First-principles data

BaAl2GaSi in I4mm by DFT (PBEsol) -> cell length a 4.452 Å, lattice parameter c 10.73 Å, ρ_calc 4.516 g/cm3, nearest-neighbor distance averaged over all atoms 2.768 Å
Fr2MoAgCl6 in Fm-3m by WC -> net magnetization 0.30 Bohr magnetons per atom
ordered MgTe0.25Se0.75 in Pm-3m, (111) biaxial strain, ε = +1% by DFT-LDA -> computed min. direct gap 0.990 eV
SrSnSb2O8 in C2/m by r2SCAN meta-GGA (remark: doubtful: two programs disagree under PBEsol) -> cell length a 8.127 Å, interaxial angle β in the conventional cell 93.55 degrees
LuGaAl2Se6 in R3m by DFT (PBEsol) -> Debye temperature derived from elastic moduli 206.7 K
AgNi3Al4 in Cmmm by LAK -> mean atomic volume 13.3 Å^3/atom
Xe in P6_3/mmc by vdW-DF3-opt1 -> minimum optical phonon frequency ω_min at the Γ point (imaginary modes negative) 23.55 cm^-1
Ta5Cu in P2/m by HSE06 hybrid DFT -> average DOS within approximately ±0.4 eV of the Fermi level 0.561 states/eV per atom